{"compound": "LaIr2GeP", "space_group": "P4/nmm", "system": "(100) surface, 6.2 Å film", "method": "r²SCAN", "mean NN distance [angstrom]": 2.547, "slab thickness between the outermost nuclei [angstrom]": 4.561, "minimum distance between any two atoms [angstrom]": 2.302}
{"compound": "Mg3V2O8", "space_group": "Cmce", "system": "Na substituting for V, 1 in 4", "method": "HSE06", "remark": "doubtful", "calculated maximum gap around the Fermi energy [eV]": 1.982, "experimental value": "undoped Mg3V2O8 (Cmce): optical gap = 3.85 eV (fundamental absorption boundary, optical absorption)"}